Simulation summary

According to HSE, HfCrF₆ (I4/mmm) (spin-restricted) (remark: doubtful: it includes the strain energy of another functional's geometry) has an energy referenced to the state obtained from a ferromagnetic (FM) initial guess of 3341 meV per Cr atom.